First-principles data

At the SevenNet-0 (machine-learned potential) level, cubic Al2 Cd1 S4 (Fd-3m, No. 227) (using the ZnAl$_{2}$S$_{4}$ cell parameters) shows an incompressibility of 109 GPa. As measured, unstrained Al2 Cd1 S4 (tetragonal, I-4) has a bulk modulus of 44.6 GPa. According to SevenNet-0 (machine-learned potential), RuTaO4 (Cmmm) has an incompressibility of 238 GPa. According to r2SCAN, cubic Li1 O4 Re1 (Fd-3m, No. 227) has an incompressibility of 41 GPa. According to MACE-MPA-0 (machine-learned potential), rhombohedral Ge1 Ni4 Si3 (R3, No. 146) has an incompressibility of 174 GPa. According to PBE, wurtzite InP (P63mc) has an incompressibility of 60 GPa. In the lab, InP (F-43m) shows a bulk modulus of 72.9 GPa. At the vdW-DF-cx level, inverse perovskite Ba3PbO (Pm-3m) shows an incompressibility of 41 GPa. According to GFN1-xTB (tight binding), Al2PAs (Pm) has an incompressibility of 69 GPa. According to vdW-DF-cx, Sc2InAlN4 (P4/mmm) has an incompressibility of 192 GPa. According to MACE-MPA-0 (machine-learned potential), Ruddlesden-Popper Sr2TiO4 (I4/mmm) has an incompressibility of 120 GPa. At the PET-MAD-S 1.6 (machine-learned potential) level, tetragonal Al1 Ga3 In4 N8 (P-4, No. 81) shows an incompressibility of 164 GPa. According to PET-OMAD-S (machine-learned potential), orthorhombic Si6 Ti1 V2 (C222, No. 21) has an incompressibility of 161 GPa. According to SevenNet-0 (machine-learned potential), rhombohedral Mg6 Se7 Zn1 (R-3m, No. 166) has an incompressibility of 68 GPa.